Formula & Symmetry & System & Method & Remark & Result \\
\hline
MoVS$_{3}$Se & Pm, no. 6 & constrained to the HfVS$_{3}$Se lattice & BEEF-vdW & - & density of states within about 0.2 eV of the Fermi level 0.684 states/eV per atom \\
Ti$_{3}$Ni$_{4}$ & I4/mmm, no. 139 & - & EAM (force field) & doubtful: it relaxed to a cell whose proportions differ from the given one's by over 8% & shear modulus (Hill average) 39.78 GPa; Young's modulus (Hill average) 107.7 GPa; elastic constant C11 137.2 GPa; elastic constant C12 119.4 GPa; elastic constant C13 112.1 GPa; elastic constant C33 139.8 GPa \\